Simulation summary

[r2SCAN meta-GGA] Mg diffusion along the Σ11 (113)[1-10] symmetric tilt grain boundary in fcc Ir (remark: this method missed its lab check): E_m(Mg_Ir–V_Ir) along [1-10] = 1.87 eV, E_m(Mg_Ir–V_Ir) along [33-2] = 2.83 eV